Simulation summary

| crystal | space group | case | method | result |
|---|---|---|---|---|
| LiFeBr4 (lithium iron bromide) | I-4 | in the unit cell of LiFeCl4 | LAK | largest local magnetic moment (spin contribution) 3.868 μ_B |
| Zn2Sn2Bi3As (zinc tin bismuth arsenide) | C2 | - | PBEsol | volume per atom 31.5 A^3/atom |
| KAgO2 (potassium silver oxide) | Pmmm | - | N12 | volume per atom 15.9 A^3/atom |
| ScAlB4 (scandium aluminum boride) | P6/mmm | (1,1) superlattice | r2SCAN+D3(BJ) | ρ × λ parallel to the c axis 8.010 10⁻¹⁶ Ω m² |